DFT results

When Mg2NiSi (P63/mmc) is calculated with DFT (r2SCAN) (remark: metallic, and in good metals electrons carry most of the heat), the bulk modulus divided by modulus of rigidity is 1.37, the longitudinal wave speed c$_L$ is 6.76 km/s, the S-wave velocity V$_S$ is 4.11 km/s, the mean sound velocity v$_m$ is 4.54 km/s, the Debye temperature θ$_D$ is 541 K and the minimum phonon thermal conductivity is 1.3 W/mK.
We ran r2SCAN+U on MnCrSbF$_6$ (C2/c) and found that its spacing between the uppermost valence band and the next one of like spin is 0.00 eV.
We ran DFT (r2SCAN) on Ca$_3$Pd$_2$Ga$_4$ (C2/m) and found that its enthalpy of formation is -0.68 eV atom⁻¹.
When Zr$_5$VSb$_2$ (I4/mcm) is calculated with DFT (r2SCAN), the zz component of the V electric-field-gradient tensor in its principal axis system is -1.37 ×10²¹ V/m², the asymmetry parameter of the electric field gradient at V is 0.00, the V NQCC (absolute value) is 1.72 MHz, the highest-frequency V NQR line is 0.368 MHz, the zz component of the Sb electric-field-gradient tensor in its principal axis system is -13.2 ×10²¹ V/m² and the asymmetry parameter of the electric field gradient at Sb is 1.